Calculated properties

compound	symmetry	system	method	remark	σ_ideal in hydrostatic tension (true stress, first peak) [GPa]	mean linear engineering strain corresponding to the ideal strength [%]
ZrN	Fm-3m	under isotropic tensile stress	GGA-PBEsol	not checked against measurements; in r2SCAN an instability sets in before the peak	44.8	16